Calculated properties

pristine tungsten (110) substrate, surface W atom (bonded to 10 W, and to 3 C of the adsorbate; level with the adsorbate-free surface's top heavy atom) beside intact adsorbed ZrCp(NMe2)3, at a coverage of 0.88/nm² by r2SCAN+rVV10 (remark: partly dissociated, with a bond stretched by over 18%) => minimum bond distance r_min(W–W) 2.67 Å, longest W–W bond 3.21 Å, minimum W–C bond distance to the adsorbed species 2.13 Å, longest W–C(ads) bond length 2.44 Å